Computed values

Ga2SnS4 in Cccm by DFT (r2SCAN) -> average atomic basin volume of tin from Bader analysis 23.3 Å^3, average atomic basin volume of gallium from Bader analysis 12.0 Å^3, average atomic basin volume of sulfur from Bader analysis 27.7 Å^3
HfPd5 in Cmmm by DFT (r2SCAN) -> unscreened Drude ħω_p 4.31 eV, unscreened plasma energy (minimum over polarisation directions) 3.94 eV, lowest plasmon energy ħω_pl 9.24 eV, solar absorptance at zero transmittance 42 %, T_vis of a 10 nm film 17 %, width of the photon-energy range with hyperbolic dispersion 0.00 eV